Calculated properties

1. monoclinic hafnium dioxide, tungsten–vacancy complex (W_Hf–v_O), O site surrounded by 4 Hf atoms averaging 2.20 Å away, m_tot(q = +1) = 1 μB, m_tot(q = 0) = 2 μB: r2SCAN (remark: the host also self-traps holes; such barriers missed their lab check, and real ones can be far lower) hole capture barrier from Marcus theory (initial charge state 0) 1.56 eV